First-principles data

When Th2Al2C3 (Pnnm) is calculated with DFT-r2SCAN, the interband absorption edge is 0.42 eV, the solar absorptivity of the opaque material is 54 %, the T_lum (film thickness 10 nm) is 23 %, the width of the photon-energy range with hyperbolic dispersion is 0.00 eV and the average interband contribution to Im(ε) in the 800–2500 nm range is 9.3.
We ran DFT-r2SCAN on Sr4Nb2O9 (Immm) and found that its E(VB) − E(VB−1) is 0.09 eV.